DFT results

Crystal & Space group & System & Theory & Remark & Result \\
\hline
La$_6$Sb$_2$AsTe$_3$ & P$\bar{1}$, No. 2 & v$_{\mathrm{Te}}^{0}$ defect (site 2 of 2), periodic cell with 36 atoms & r2SCAN & - & density of states within about 0.4 eV of the Fermi level 0.496 states/eV per atom \\
ZrTa$_4$C$_3$ & P6$_3$/mmc, No. 194 & Ge$_{\mathrm{C}}$ defect (site 1 of 2), doped with 16.7% germanium & SOGGA11 & - & density of states within about 0.4 eV of the Fermi level 0.617 states/eV per atom \\
zirconium triselenide (ZrSe$_3$) & P2$_1$/m, No. 11 & - & GFN1-xTB (tight binding) & - & density of states within about 0.4 eV of the Fermi level 0.236 states/eV per atom \\
1T-hafnium ditelluride & P$\bar{3}$m1, No. 164 & Sn$_{\mathrm{Hf}}$ defect, 1 out of 9 & vdW-DF-C09 & - & density of states within about 0.4 eV of the Fermi level 0.292 states/eV per atom \\
Ti$_4$WIn$_3$ & P4/mmm, No. 123 & In$_{\mathrm{W}}^{0}$ defect, periodic cell with 32 atoms & v2-sregTM & - & density of states within about 0.4 eV of the Fermi level 0.760 states/eV per atom \\
D019 MoCo$_3$ & - & - & BEEF-vdW & - & density of states within about 0.4 eV of the Fermi level 0.936 states/eV per atom; spin polarisation near the Fermi level -4.16 %; largest spin moment on one atom 0.422 μB \\
SrPdIn & P31m, No. 157 & v$_{\mathrm{In}}^{0}$ defect, periodic cell with 27 atoms & PBEsol & - & density of states within about 0.4 eV of the Fermi level 0.538 states/eV per atom \\
TiPd$_7$Cu$_4$ & P$\bar{3}$m1, No. 164 & In$_{\mathrm{Pd}}$ defect (next to 4 Cu, 7 Pd and 3 Ti), doped with 14.3% indium & rVV10 & - & density of states within about 0.4 eV of the Fermi level 0.600 states/eV per atom \\
ε-Ti2N & P42/mnm & - & WC & - & density of states within about 0.4 eV of the Fermi level 0.519 states/eV per atom \\
Zr2PtPdGa2 & P-6m2 & neutral Ga vacancy (next to 3 Pt), 36-atom cell & HSE06 & - & density of states within about 0.4 eV of the Fermi level 0.570 states/eV per atom \\
TiRhPdGa & I$\bar{4}$m2, No. 119 & v$_{\mathrm{Ga}}^{0}$ defect, periodic cell with 32 atoms & HSE06 & doubtful: the average over energy may be far from the value at the Fermi level itself, and can even change the other way & density of states within about 0.4 eV of the Fermi level 0.318 states/eV per atom \\
La2Ni3AuAs4 & P-4m2 & neutral Ni-on-Au antisite, 40-atom cell & rSCAN & - & density of states within about 0.4 eV of the Fermi level 0.449 states/eV per atom \\
calcium diantimonide (CaSb$_2$) & Fddd, No. 70 & - & HSE06 & doubtful & density of states within about 0.4 eV of the Fermi level 0.247 states/eV per atom \\
Zr$_6$IrBiSb & P$\bar{6}$, No. 174 & - & TM & - & density of states within about 0.4 eV of the Fermi level 0.793 states/eV per atom; energy of mixing from Zr6IrSb2 and Zr6IrBi2 in the P-62m structure -1.226 meV/atom \\
Ir$_2$Rh & P4/mmm, No. 123 & v$_{\mathrm{Rh}}^{0}$ defect, periodic cell with 54 atoms & HSE06 & - & density of states within about 0.4 eV of the Fermi level 0.818 states/eV per atom \\
LaY$_5$As$_6$ & C2/m, No. 12 & He$_{\mathrm{i}}^{0}$ defect, periodic cell with 36 atoms & N12 & - & density of states within about 0.4 eV of the Fermi level 0.128 states/eV per atom \\
CaRh$_4$P$_3$ & P4/mmm, No. 123 & - & HISS & - & density of states within about 0.4 eV of the Fermi level 0.240 states/eV per atom \\
VSn$_4$S$_3$Se$_7$ & P3m1, No. 156 & Bi$_{\mathrm{Sn}}$ defect (site 2 of 4), 1 out of 12 & rVV10 & - & density of states within about 0.4 eV of the Fermi level 0.389 states/eV per atom; spin polarisation near the Fermi level 42.53 %; largest spin moment on one atom 1.498 μB \\
Sc$_2$TiPt$_9$ & P4/mmm, No. 123 & v$_{\mathrm{Pt}}^{0}$ defect (site 3 of 4), periodic cell with 24 atoms & rev-vdW-DF2 & - & density of states within about 0.4 eV of the Fermi level 0.533 states/eV per atom \\
infinite-layer SrCuO2 & P4/mmm & Pb substituting for Sr, 1 in 8 & PBEsol+SOC & - & density of states within about 0.4 eV of the Fermi level 0.274 states/eV per atom \\
Sc$_4$Hf$_4$CoIr$_3$Cu$_4$ & P$\bar{4}$3m, No. 215 & - & PBEsol & - & density of states within about 0.4 eV of the Fermi level 0.706 states/eV per atom; energy of mixing from ScHfIrCu and ScHfCoCu in the F-43m structure 1.105 meV/atom \\
TiNbGaC & P-6m2 & Si substituting for C, 25% Si & HSE06 & - & density of states within about 0.4 eV of the Fermi level 0.312 states/eV per atom \\
BaCu$_2$Si & R$\bar{3}$m, No. 166 & - & r2SCAN & - & density of states within about 0.4 eV of the Fermi level 0.406 states/eV per atom \\
Mg4Al7Ge & C2 & far pair & r2SCAN & - & density of states within about 0.4 eV of the Fermi level 0.399 states/eV per atom \\
Nb$_4$O$_5$ & P4$_2$/nmc, No. 137 & Zr$_{\mathrm{Nb}}$ defect, 1 out of 16 & r2SCAN+SOC & - & density of states within about 0.4 eV of the Fermi level 0.291 states/eV per atom \\
Hf$_7$NbIn$_4$ & Cm, No. 8 & - & PBEsol & doubtful: it relaxed to a cell whose proportions differ from the given one's by over 8% & density of states within about 0.4 eV of the Fermi level 0.781 states/eV per atom; shear modulus (Hill average) 48.63 GPa; Young's modulus (Hill average) 128.1 GPa; highest zone-centre vibration of the computed cell 181.5 cm⁻¹; energy of mixing from Nb2In and Hf2In in the Cmcm structure 0.389 meV/atom; Poisson's ratio (Hill average) 0.318 \\
Mn$_3$GeSn$_2$ & P6/mmm, No. 191 & Sb$_{\mathrm{Sn}}$ defect, 1 out of 12 & PBEsol & - & density of states within about 0.4 eV of the Fermi level 0.699 states/eV per atom; spin polarisation near the Fermi level -0.67 %; net spin moment of the cell 38.29 μB; largest spin moment on one atom 2.274 μB \\
Heusler LiNi$_2$Ge & Fm$\bar{3}$m, No. 225 & Pt$_{\mathrm{Ni}}$ defect, 1 out of 16 & r2SCAN & - & density of states within about 0.4 eV of the Fermi level 0.570 states/eV per atom \\
CaIrAl$_4$Si$_2$ & P4/mmm, No. 123 & Mg$_{\mathrm{Ca}}$ defect, 1 out of 4 & PBEsol & - & density of states within about 0.4 eV of the Fermi level 0.228 states/eV per atom \\
Ba$_4$As & R$\bar{3}$m, No. 166 & - & TM & - & density of states within about 0.4 eV of the Fermi level 1.310 states/eV per atom \\
Fe$_2$CoPt$_2$Ni$_3$ & P4mm, No. 99 & - & OFR2 & - & density of states within about 0.4 eV of the Fermi level 0.802 states/eV per atom; spin polarisation near the Fermi level -51.90 %; largest spin moment on one atom 3.023 μB \\
AuCu$_3$In & C2/c, No. 15 & - & HISS & - & density of states within about 0.4 eV of the Fermi level 0.209 states/eV per atom \\